- clathrate-II CsNa2Si17: r2SCAN N(EF) 0.26 per eV per atom
- Nb3Ni4As4 (Pm): r2SCAN N(EF) 0.57 per eV per atom
- WCoP8 (P-31c): r2SCAN N(EF) 0.35 per eV per atom
- Y4ZrCu5 (P4/mmm): r2SCAN N(EF) 0.65 per eV per atom
- ordered MgGa0.5Al0.5 (P4/mmm): r2SCAN N(EF) 0.35 per eV per atom
- CaCuGa2 (R-3m): r2SCAN N(EF) 0.36 per eV per atom
- YB4 (yttrium tetraboride) (P4/mbm): r2SCAN N(EF) 0.099 per eV per atom
- Y3CuSn3 (C2/m): r2SCAN N(EF) 0.44 per eV per atom
- Y4Ni3Pt (Pm): r2SCAN N(EF) 0.70 per eV per atom
- Mn2PdPt (I4/mmm): r2SCAN N(EF) 0.10 per eV per atom
- SrHfZr2N4 (R3m): r2SCAN N(EF) 0.21 per eV per atom
- Sc2Ti4Ni3N3 (C2/c): r2SCAN N(EF) 0.60 per eV per atom
- NiZnGa4 (I4/mcm): r2SCAN N(EF) 0.32 per eV per atom
- CoZn2Si (P63/mmc): r2SCAN N(EF) 0.23 per eV per atom
- FeNi6As (P4/mmm): r2SCAN N(EF) 0.77 per eV per atom
- Sc4Mg5Ag2 (P2/m): r2SCAN N(EF) 0.81 per eV per atom
- BaAuSb3 (P21/m): r2SCAN+rVV10 N(EF) 0.36 per eV per atom
- BaPdCuSn2 (I-4m2): r2SCAN N(EF) 0.52 per eV per atom
- SrMgAu2Al (I-4m2): r2SCAN N(EF) 0.52 per eV per atom
- Sc2W3Si4 (P21/c): r2SCAN N(EF) 0.29 per eV per atom
- Cs2Pu2F7 (Cmmm): r2SCAN+U N(EF) 0.63 per eV per atom
- Mg2PdCuGe2 (Ibam): r2SCAN N(EF) 0.37 per eV per atom
- V4Mo2C3As3 (C2/c): r2SCAN N(EF) 0.54 per eV per atom
- ScPtCu4 (F-43m): r2SCAN N(EF) 0.76 per eV per atom